Crystal	Space group	Case	Theory	Remark	Heat of formation [eV atom⁻¹]	experiment
tin lead zirconium oxide SnPbZr2O6	Pmm2, orthorhombic	-	DFT (PBEsol)	-	-2.55	-
Zn4PtSeTe4	P4mm, tetragonal	-	PW91	-	-0.07	-
BiInSTe2	R3m	-	PBE+D3(BJ)	-	-0.31	-
Mg2HgSeTe2	I-4m2	-	PBEsol+D3	-	-0.67	-
HfSiC2	P3m1, trigonal	-	PET-OMat-S (machine-learned potential)	-	-0.10	-
Cr2SeTe	Amm2, orthorhombic	-	r2SCAN meta-GGA	doubtful: it includes the strain energy of another functional's geometry	-0.44	-
PbTiO2S	P4mm, tetragonal	-	AM05	-	-1.90	-
zirconium hafnium silicide ZrHfSi2	Pm, monoclinic	-	DFT (PBE)	doubtful: it includes the strain energy of another functional's geometry	-0.90	-
yttrium lutetium tantalum oxide YLuTa2O8	C2, monoclinic	-	DFT (PBE)	-	-3.25	-
niobium tantalum carbide Nb3TaC4	R-3m, rhombohedral	-	DFT (PBE)	-	-0.63	-
Sn7Ge3Si2	P3m1, trigonal	-	TPSS	doubtful: it includes the strain energy of another functional's geometry	0.10	-
In4GaN2As3	R3m, rhombohedral	-	DFT (PBE)	-	0.04	-
Cu2STe	P3m1, trigonal	-	r2SCAN meta-GGA	-	-0.15	-
nickel tin antimonide Ni3Sn2Sb2	Cm, monoclinic	-	DFT-LDA	-	-0.27	-
V3SSe2Te3	-	two-dimensional structure	DFT (PBEsol)	doubtful: it includes the strain energy of another functional's geometry	-0.54	-
NaHF2	R-3m, rhombohedral	-	r2SCAN meta-GGA	-	-2.39	formation enthalpy -915.1 kJ/mol (298 K)